Simulation summary

AlMe3 adsorbed on bare rutile SnO2(110), coverage 0.78 per nm², intact / r2SCAN+rVV10 (remark: not checked against measurements; the gap nearly closes, so it's sensitive to the cell and method; depends on the slab's thickness; at best metastable, as a reacted form is lower in r2SCAN+rVV10) / adsorption energy relative to ½ Al2Me6: -1.30 eV
adsorbed BH3 on amorphous HfO2 at an OH coverage of 6.7 groups per nm², coverage 0.84 per nm², intact / RPBE-D3//r2SCAN+rVV10 (remark: not checked against measurements; one small patch, and a learned potential made the glass) / adsorption energy using one-half the total energy of free B2H6 as the zero: -0.59 eV